Computed values

crystal, space group, theory, result
Zn5Ga2Al, Pbam, r2SCAN, interband part of Im ε(ω) at a photon energy of 3 eV 8.8; interband part of Im ε(ω) at a photon energy of 5 eV 1.4
Y2Ga3Ge, Pmm2, r2SCAN, reflectance at a wavelength of 450 nm 50 %; reflectance at a wavelength of 550 nm 58 %; reflectance at a wavelength of 633 nm 60 %; reflectance at a wavelength of 650 nm 60 %
Tm3Ru4Ge13, Pm-3n, r2SCAN, mean Bader effective charge Q_B of Tm 1.68 e; mean Bader effective charge Q_B of Ru -0.81 e; mean Bader effective charge Q_B of Ge -0.14 e
Pt2RhGa, Fmmm, r2SCAN, platinum 5d occupation number per atom 8.9; centroid of the occupied Pt 5d PDOS (E_F = 0) -3.41 eV; rhodium 4d occupation number per atom 8.3; centroid of the occupied Rh 4d PDOS (E_F = 0) -2.45 eV; gallium 4s occupation number per atom 1.2; centroid of the occupied Ga 4s PDOS (E_F = 0) -7.24 eV